Within r2SCAN+rVV10, the etch step (*NH)(*O)Si(OH)2 + H2O(g) → (*O)Si(OH)3 + *NH2 (H2O breaking the Si-N back bond, with a neighbouring group of the surface as the proton's relay; once the site has reacted with 1 H2O) on amorphous Si₂N₂O with surface concentrations [NH₂] = 1.7 nm⁻², [OH] = 3.4 nm⁻² and [NH] = 3.4 nm⁻² (initial d(Si-O) = 1.62, 1.63, 1.66 Å and d(Si-N) = 1.71 Å at the reacting Si, 1.71 Å bond broken, cell area 1.18 nm²) (remark: not checked against measurements; one patch of a glass that a learned potential made; one site of one small amorphous model; the surface is metastable, as it has a lower form) is found to have a pre-reaction adsorption energy (negative = favorable) of -0.75 eV and a net energy change from non-interacting reactants to product at the preferred site among those tested of 0.68 eV.
Within rev-vdW-DF2, the decomposition of SiH₃Cl* to SiH₂Cl* + H* over silicon-terminated NbSi₂(101̄2) with preadsorbed bromine (6.5 atoms/nm²) (surface cell area 1.53 nm²) (remark: not checked against measurements; the surface itself rearranges) is found to have a ΔE_r (each adsorbed species calculated separately) of 0.01 eV.
HF-induced Si–C bond scission in Si(OH)₃–CH₃ (low-k OSG cluster model) in water (1 M etchant, 4 more waters treated explicitly, associative channel) was studied in ωB97M-V/SMD//B3LYP-D4 (remark: this method missed its lab check; the change with temperature is unreliable), where its overall free-energy barrier ΔG‡ (80 °C, largest climb from the reactants or any earlier minimum) equals 178.5 kJ mol⁻¹ and its common logarithm of the transition-state theory (TST) rate per bond per second in 1 molar etchant at 80 °C equals -13.5.
The removal of one surface atom as Zr(g) on initially clean ZrN(100) with 7.2 nm⁻² of N replaced, each by 2 O (0.84 nm² surface cell) was studied in rev-vdW-DF2//r2SCAN+rVV10 (remark: not checked against measurements; a rebuilt layer, which a real surface needn't reach; an upper bound), where its energy required for removal at the least strongly held site found, any ligands being taken from the surface equals 8.38 eV.
Within r2SCAN+rVV10//rev-vdW-DF2, the reaction Mo(N(CH3)2)4* → Mo(CH3NCH2)(N(CH3)2)3* + H* on Si-terminated tetragonal MoSi2(112) precovered with 4.8 I per nm² (surface cell area 1.65 nm²) (remark: the same calculation in rev-vdW-DF2 missed its lab check on clean surfaces' barriers; the layer rearranges into a higher form than its reference, and a lower one may exist; any barrier to entering the layer is left out) is found to have an apparent activation energy relative to the gas-phase reactant of -0.50 eV.
Within RPBE on r2SCAN geometries, Be incorporated on the Si sublattice in Mo₃Si (Pm3̄n, cubic) (rich limits from the elemental reference phases or the onset of spontaneous vacancy formation, neglecting secondary compound phases) (remark: not checked against measurements) is found to have a solution energy of Be under Mo-rich conditions, relative to bulk Be of -0.39 eV and a solution energy of Be under Si-rich conditions, relative to bulk Be of 0.84 eV.
An O atom (bonded to 2 Ga and 2 Zn; to 2 Ga and 1 Zn without the defect; 3.91 Å from the defect) at interstitial H (charge -1; as a hydroxyl; nearest metals Zn at 2.5 Å, Ga at 2.5 Å, Zn at 2.6 Å, Ga at 2.8 Å and Ga at 3.0 Å) in amorphous Ga-Zn oxide (Ga:Zn = 5:1) was studied in DFT-r2SCAN (remark: such values missed their lab check; a learned potential made the glass; metals trap two of the electrons), where its oxygen-17 quadrupolar coupling C_Q equals -3.35 MHz and its quadrupole asymmetry parameter η equals 0.31.
gaseous Zr(tBu)(OMe)3 (name: (tert-butyl)trimethoxozirconium) was studied in ωB97M-V//ωB97X-D3(BJ) (remark: not checked against measurements), where its vertical IE equals 7.62 eV and its IE_ad equals 6.83 eV.
An O atom (bonded to 3 In at 2.02 to 2.32 Å) in amorphous In-Zn-O with In:Zn = 1:1 (defect-free quenched configuration #5) was studied in r2SCAN with semicore states (remark: such values missed their lab check; a learned potential made the glass), where its oxygen-17 quadrupolar coupling C_Q equals 5.99 MHz.
Within DFT-r2SCAN, cleavage fracture on a (100) plane decorated with Cr_Cu substitutional defects in Cu (Fm3̄m, cubic) (Cr coverage 3.92 atoms nm⁻² or 1 per 4 primitive 1×1 cells, no net cell charge, cleavage through a 1.79 Å interlayer gap) is found to have a rigid decohesion energy at an opening of 2.2 Å of 3.148 J/m^2 and an ideal work of separation (rigid, fully separated) of 3.498 J/m^2.
Within DFT-r2SCAN, the HfSi₂(110) surface (Cmcm, orthorhombic) (C49 structure, axes c < a < b, 17.7 Å slab, cut between atomic planes 0.70 Å apart, with Si outermost on both sides, reconstructed in a cell of 3.64 × 15.05 Å) (remark: r2SCAN probably overstates the clean faces' magnetism; may depend on the slab's thickness; the slab may have begun to change phase, so it may depend on the thickness) is found to have a vacuum work function (the lower of its 2 distinct values) of 4.56 eV and a vacuum work function (the higher of its 2 distinct values) of 5.15 eV.
Within HSE06-D3(BJ)//r2SCAN+rVV10, the etch step (*Ge)SiH(OH)2 → *GeH + Si(OH)2(g) (Si(OH)2 leaving) on Ge(111), with one H on each top Ge atom (1.25 nm² cell) (remark: r2SCAN+rVV10 missed its lab check on barriers; the group first parts from its back bond) is found to have a reaction barrier of 2.36 eV and a backward activation energy E_a,b (adsorbed products as reference) of 0.69 eV.